According to harmonic transition-state theory on r²SCAN+rVV10//rev-vdW-DF2, scission of surface-bound CCCHCHCCO into surface-bound CCHCHCC and CO on Mo(111) (remark: the same calculation in rev-vdW-DF2 missed its lab check on barriers; the saddle has no imaginary mode on a rigid slab) has a log10(kf/s⁻¹) at 200 °C of 5.5, a log10(kf/s⁻¹) at 300 °C of 6.9 and a log10(kf/s⁻¹) at 400 °C of 7.9.